Simulation summary

MACE-MPA-0 (machine-learned potential) run on rhombohedral ordered In0.5GaAl0.5O3 (space group R3, No. 146), biaxial ε∥ = -0.5%, (0001) plane finished: E_strain = 0.640 meV atom⁻¹, ⟨σ∥⟩ (tension positive) = -2.037 GPa
DFT (PBEsol) run on B2 silver fluoride, +2% biaxial (001) strain at constant perpendicular cell length finished: E_strain = 5.311 meV atom⁻¹, ⟨σ∥⟩ (tension positive) = 3.795 GPa
PET-OMat-S (machine-learned potential) run on trigonal ordered In0.5Al0.5N (space group P3m1, No. 156), biaxial ε∥ = -1%, (0001) plane finished: E_strain = 2.588 meV atom⁻¹, ⟨σ∥⟩ (tension positive) = -3.177 GPa
DFT (PBEsol) run on SnGeSeTe (space group R3m), +1.5% biaxial strain in the (0001) plane finished: E_strain = 2.995 meV atom⁻¹, ⟨σ∥⟩ (tension positive) = 1.258 GPa
PBE+D3(BJ) run on KBi2 (space group Fd-3m), +3.6% biaxial strain in the (001) plane, other dimensions held (remark: doubtful: the k-mesh, or the interpolation on it, may be too coarse) finished: E_strain = 17.15 meV atom⁻¹, ⟨σ∥⟩ (tension positive) = 2.055 GPa
PET-MAD-S 1.6 (machine-learned potential) run on LaAg2In (space group Fm-3m), +3% biaxial strain in the (110) plane finished: E_strain = 6.894 meV atom⁻¹, ⟨σ∥⟩ (tension positive) = 1.616 GPa
DFT-LDA run on tin disulfide, 2D form, in-plane εxx = εyy = +1.5% finished: E_strain = 4.412 meV atom⁻¹, average in-plane stress (tensile positive) = 1.358 N/m
rigid-ion Morse (force field) run on monoclinic ordered Sn0.5Ge0.5O2 (space group P2_1/c, No. 14), biaxial ε∥ = +1.6%, (001) plane finished: E_strain = 8.264 meV atom⁻¹, ⟨σ∥⟩ (tension positive) = 7.964 GPa
r2SCAN meta-GGA run on orthorhombic Sn2NiCu5 (space group Pmm2, No. 25), uniaxial strain ε = -1.2% along [001] (remark: doubtful) finished: E_strain = 0.763 meV atom⁻¹
DFT (PBEsol) run on BaSrHfSnO6 (space group F-43m), +0.75% uniaxial strain along [110] finished: E_strain = 0.518 meV atom⁻¹, uniaxial stress (tension positive) = 1.774 GPa
PET-OMAD-S (machine-learned potential) run on Pb2HgSn2Te5 (space group P4mm), +2% biaxial strain in the (001) plane finished: E_strain = 7.331 meV atom⁻¹, ⟨σ∥⟩ (tension positive) = 1.912 GPa
PET-OMAD-S (machine-learned potential) run on MnP-type palladium monosilicide (space group Pnma, No. 62), biaxial ε∥ = +0.75%, (001) plane finished: E_strain = 1.046 meV atom⁻¹, ⟨σ∥⟩ (tension positive) = 1.436 GPa